Calculated properties

clinopyroxene ZnSiO$_{3}$ | r2SCAN shifted to the HSE06 gap | long-wavelength refractive index: 1.69 | clamped-ion dielectric permittivity ε(∞): 2.86 | real refractive index (589 nm): 1.71 | optical birefringence (λ → ∞): 0.041 | birefringence value (Δn) at λ = 589 nm: 0.043 | Abbe number V$_{d}$: 67 [measured: ZnSiO3 (amorphous): refractive index = 1.65 (at 589 nm)]
C$_{13}$H$_{14}$Cl$_{2}$N$_{2}$Zn (#11) | r2SCAN+rVV10 | mean N Bader volume: 13.4 Å³ | mean H Bader volume: 6.6 Å³ | mean Zn Bader volume: 11.9 Å³ | mean C Bader volume: 9.9 Å³ | mean Cl Bader volume: 33.7 Å³
SrLa$_{3}$Ni$_{8}$ (#160) | r²SCAN (remark: metallic, and in good metals electrons carry most of the heat) | B/G: 3.75 | longitudinal elastic wave velocity (v$_{l}$): 4.11 km s⁻¹ | transverse elastic wave velocity v$_{t}$: 1.82 km s⁻¹ | Debye sound velocity v$_{D}$: 2.06 km s⁻¹ | θ$_{D}$: 242 K | κ$_{L}$,min: 0.67 W m⁻¹ K⁻¹
BaLaGe (#129) | r²SCAN | magnetic moment: 0.00 μB/atom
CaRhIrSn$_{2}$ (#129), 193Ir Mössbauer spectrum | r²SCAN | Ir isomer shift δ (vs. Ir metal): 0.43 mm/s
CrUS$_{3}$ (#62) | r²SCAN | interband part of Im ε(ω) at a photon energy of 3 eV: 5.0 | interband part of Im ε(ω) at a photon energy of 5 eV: 8.1
Ag$_{2}$GaTeSe$_{4}$ (#1) | r2SCAN+rVV10 | maximum ρλ over the transport axes: 89.3 ×10⁻¹⁶ Ω m²
Cu$_{3}$MoS$_{4}$ (#215) | r²SCAN | DOS at E$_{F}$: 0.67 per eV per atom